Compound & Symmetry & System & Method & Remark & Result \\
\hline
WN (tungsten mononitride) & Pm-3m, No. 221 & substitutional rhenium on the tungsten site & optB86b-vdW on r²SCAN geometries & not checked against measurements & solution energy (against bulk Re and bulk W) 0.75 eV \\
CH$_{3}$CH$_{2}$CHCH$_{2}$/Ir(100) adsorption system & - & - & optB88-vdW//rev-vdW-DF2 & the same calculation in rev-vdW-DF2 missed its lab check on binding energies & harmonic free energy of adsorption at 10 Pa (200 °C) -0.44 eV; harmonic free energy of adsorption at 10 Pa (300 °C) -0.16 eV; harmonic free energy of adsorption at 10 Pa (400 °C) 0.11 eV \\
transition state 2 of the aqueous-phase SiF$_{3}$-NHBH$_{2}$ + HF reaction (Si–N scission, cluster model of SiBN) & - & 3 further explicit waters, etchant at 1 mol/L, associative path; at this point: 2 H transfers & B3LYP-D4/C-PCM & - & Si-N distance (bond to the leaving group) 1.831 Å; magnitude of the imaginary frequency 369 cm-1 \\
a 6-atom Pd cluster on bare NiAl(110) & - & lowest form found, unreacted with the surface & RPBE & the same calculation in r2SCAN+rVV10 missed its lab check; a larger cell may hold a lower, longer shape & binding energy per atom against isolated adatoms (positive if bound) 0.10 eV; energy to detach one atom as an isolated adatom 0.08 eV; binding energy per atom against free atoms (positive if bound) 3.29 eV; energy to split into adsorbed clusters of 4 and 2 atoms 0.13 eV; energy to split into adsorbed clusters of 3 and 3 atoms 0.24 eV \\
H/Ge(111) at 1 ML coverage (one H atop each surface Ge) & - & band of the Ge-H stretch of GeH bonded to three Ge (5 modes per cell) at the reacting site before the step Ge-H* + SiMe3(NMe2) → Ge-SiMe3* + HNMe2, cell area 1.2 nm² & DFT (PBEsol) & not checked against measurements & infrared intensity (per cell, field normal to the surface) 110 km/mol \\
tetragonal (P42/nmc) phase of Hf$_{0.5}$Zr$_{0.5}$O$_{2}$ doped with Mg on 6.25% of cation sites, with 3.12% of the O sites vacant for charge compensation & - & Hf$_{15}$Zr$_{15}$Mg$_{2}$O$_{62}$ SQS supercell, one configuration, matched to the polar phase's (001) plane at +2% biaxial strain, own lowest-energy orientation & HSE06 on r²SCAN+rVV10 geometries & not checked against measurements; the tetragonal cell is distorted, and is tetragonal only on average & highest filled level relative to the polar Pca21 film's (aligned at the anions) -0.09 eV; lowest empty level relative to the polar Pca21 film's (aligned at the anions) 0.34 eV \\
clean (10-10)-oriented AlN surface & - & B atom (bonded to 3 F, and to N of the surface) of intact adsorbed BF3, coverage = 1.08/nm2 & r²SCAN+rVV10 & at best metastable, as a reacted form is lower; a bond of the surface opens & shortest bond length B-F 1.33 Å; longest bond length B-F 1.51 Å; bond length B-N (to the surface) 1.56 Å; height above the adsorbate-free surface's top heavy atom 1.4 Å \\
the aqueous cleavage of the Si-N bond of SiF3-N(CH3)SiH3 (a cluster model of SiCN) by HF with H3O⁺ & - & 3 further explicit waters, etchant at 1 mol/L, its parts already together, associative path & r²SCAN-D4/SMD//B3LYP-D4 & this method missed its lab check; the change with temperature is unreliable; rough, as its top isn't a saddle; ωB97M-V's Si-N barriers are far below those from measured etch rates & log10 of the Eyring rate per bond in s⁻¹ (80 °C, 1 mol/L of preassociated etchant) 4.0 \\
β-Si$_{3}$N$_{4}$(0001) slab with 6.0 F and 6.0 NH per nm² on its surface & - & surface Si atom (bonded to 3 N, and to C of the adsorbate; 1.2 Å below the adsorbate-free surface's top heavy atom) beside reacted HfCp2Me2 (split into C11H13FHf (with F from the slab, with no bond to the surface) and CH3 (on Si)), coverage = 0.67/nm2 & r²SCAN+rVV10 & other products may be lower & shortest bond length Si-N 1.71 Å; longest bond length Si-N 1.75 Å; bond length Si-C (to the adsorbate) 1.86 Å \\
aqueous reaction HF + H4F2N2Si2 (SMILES F[Si]1(F)N[SiH2]N1) → SiF3(NHSiH2NH2) & - & undissociated solutes at 1 mol L⁻¹ in pure water, no explicit solvent molecules & PBE0-D3(BJ)/SMD//B3LYP-D4 & checked against only a few measurements; the continuum hydrates HF too weakly & Gibbs energy of reaction at 25 °C -118.3 kJ/mol \\
bare Mo(100) following bromine adsorption, 1.3 × 10¹⁴ cm⁻² Br added & - & 0.79 nm² surface cell & r²SCAN+rVV10 & a rebuilt layer, which a real surface needn't reach; r2SCAN+rVV10's magnetism here may be an artefact & number of broken back bonds in the cell 1 \\
α-cristobalite SiO2(101) with 4.9 single silanols per nm² & - & band of the Si-O stretch of OH bonded to Hf and Si (one mode per cell) at the reacting site after the step O-HfCl2(OH)* + H2O → O-HfCl(OH)2* + HCl (earlier: HfCl4 binds at O-H and loses Cl as HCl, then H2O replaces the grafted group's Cl with OH, releasing HCl), 1.6 nm² cell & rev-vdW-DF2 & such values missed their lab check in r2SCAN+rVV10; the product may have lower forms & harmonic wavenumber 811 cm-1 \\